Calculated properties

Q: What does r2SCAN+rVV10 give for SrPdF₆ (R3̄, No. 148)?
A: The ΔE_f is -2.56 eV/atom.

Task: estimate the PBE result for Cs5Ag2F8 (C2/m).
Answer: maximum local magnetic moment 0.50 μB, J_s 0.03 T and energy of the lowest non-ferromagnetic order relative to the ferromagnetic state 0.0 meV per magnetic atom